Computed values

GFN1-xTB (tight binding) gives CdPb$_5$Te$_6$ (C2/m) a lowest zone-centre optic mode frequency (negative when imaginary) of 45.16 cm^-1. PBE gives ordered Sn$_{0.5}$Ge$_{0.5}$O$_2$ (Cmmm) (biaxially strained by -1% in the (001) plane) a lowest zone-centre optic mode frequency (negative when imaginary) of 115.4 cm^-1. r2SCAN gives B2 RuSc (Pm$\bar{3}$m) (+3% [110] uniaxial strain) a lowest zone-centre optic mode frequency (negative when imaginary) of 199.9 cm^-1. Stillinger-Weber (force field) gives ordered CdS$_{0.5}$Se$_{0.5}$ (P$\bar{4}$m2) (-1% [100] uniaxial strain) a lowest zone-centre optic mode frequency (negative when imaginary) of 117.8 cm^-1.